{"formula": "cubic InAs(100)/orthorhombic PtGeSe(010) heterostructure", "xc": "r2SCAN+rVV10 with HSE06 band edges", "valence offset (film less substrate) [eV]": 0.0767, "conduction offset (film less substrate) [eV]": -0.530}
{"formula": "trigonal Ag₂F(011̄1)/cubic YH₂(111) interface", "xc": "r2SCAN+rVV10", "work of separation [J/m²]": 2.46, "shortest distance across [Å]": 2.13, "contact potential [eV]": 1.80}